DFT results

| formula | space group | method | result |
|---|---|---|---|
| AgAu6In2 | P42/mnm | r2SCAN | volume 18.2 Å³ per atom |
| Ca4Ga2Si5 | P2/m | r2SCAN | formation energy -0.42 eV per atom |
| LuY7O12 | I212121 | r2SCAN | electrons per atom (filled shells, Lu 5d) 1.2; band centre from the valence band top (filled shells, Lu 5d) -2.05 eV; electrons per atom (filled shells, Lu 4f) 14; band centre from the valence band top (filled shells, Lu 4f) -1.34 eV; electrons per atom (filled shells, Y 4d) 1.2; band centre from the valence band top (filled shells, Y 4d) -2.05 eV |
| Al3HfPt2 | Pmc21 | r2SCAN | mean Bader basin volume (Hf) 13.5 Å³; mean Bader basin volume (Pt) 32.4 Å³; mean Bader basin volume (Al) 7.3 Å³ |
| AlNi15Zn4 | P4/mmm | r2SCAN | mean Bader basin volume (Ni) 11.6 Å³; mean Bader basin volume (Zn) 10.4 Å³; mean Bader basin volume (Al) 4.9 Å³ |
| NbPV | P-62m | r2SCAN | bulk modulus 227 GPa |
| FeNb6Rh | I4/mmm | r2SCAN | mean Bader charge (Nb) 0.33 e; mean Bader charge (Fe) -0.53 e; mean Bader charge (Rh) -1.47 e |
| LaNb2O7Rb2 | Cmcm | r2SCAN | interband ε2 (3 eV) 0.28; interband ε2 (5 eV) 2.1 |
| CaCl8PbSn2 | P-1 | r2SCAN shifted to the HSE06 gap+SOC | refractive index at 589 nm (at 15° from a) 2.05; refractive index at 589 nm (at 30° from b) 2.09; refractive index at 589 nm (at 32° from c) 2.14 |
| CdMnPa2O8 | C2 | r2SCAN shifted to the HSE06 gap | refractive index at long wavelengths 2.35; electronic permittivity 5.53; refractive index at 589 nm 2.47; birefringence at long wavelengths 0.090; birefringence at 589 nm 0.099; Abbe number 15 |
| C15H17BrO3S | P-1 | r2SCAN+rVV10 | electron mass (at 9° from b) 2.4 m_e; electron mass (at 12° from the normal to the bc plane) 8.1 m_e |
| HfSiZr | Fmmm | r2SCAN | colour CIELAB (L*) 75; colour CIELAB (a*) 2; colour CIELAB (b*) 1; colour CIELAB (C*) 2 |